Calculated properties

formula, system, method, remark, net number of Ru atoms deposited per unit area per cycle at 100 °C [atoms/nm²], net number of Ru atoms deposited per unit area per cycle at 200 °C [atoms/nm²], net number of Ru atoms deposited per unit area per cycle at 300 °C [atoms/nm²], net number of Ru atoms deposited per unit area per cycle at 400 °C [atoms/nm²]
thermal ALD cycle Ru(tmm)(CO)3 / purge / O3 / purge for Ru on Ru(10-11), "doses: 10 Pa for 2 s then 100 Pa for 10 s, with 5 s purges, tmm: trimethylenemethane", a mean-field microkinetic model on optB88-vdW//rev-vdW-DF2 (worse than guessing on published processes), "this model missed its lab check; the model has no sink for the precursor's carbon, so any that stays limits growth; saturation is unsure, as dense layers rebuild the surface; self-limited growth", 3.3, 3.9, 4.4, 5.8